Within PBE0-D3(BJ)/SMD//B3LYP-D4, the aqueous cleavage of the Si-O bond of Si-OH at a bridgehead of the cage Si(OSiH2O)3SiH (a cluster model of SiO2) by H3PO4 (3 added explicit waters, c(etchant) = 1 mol/L, along the associative path) (remark: this method missed its lab check; the change with temperature is unreliable) is found to have a log10 of the pseudo-first-order Eyring rate constant per bond in s⁻¹ at 80 °C and 1 mol/L etchant of 1.5 and a log10 of the pseudo-first-order Eyring rate constant per bond in s⁻¹ at 160 °C and 1 mol/L etchant of 1.5. the wet-etch step in which aqueous OH⁻ and N(CH3)4⁺ together break the Si-O bond of the SiO2 model Si(OSiH3)3-OSiH3 (1 M pre-complexed etchant, +3 explicit H2O, associative route) was studied in ωB97M-V/C-PCM//B3LYP-D4 (remark: this method missed its lab check; the change with temperature is unreliable), where its log10 of the pseudo-first-order Eyring rate constant per bond in s⁻¹ at 80 °C and 1 mol/L preassociated etchant equals 3.7.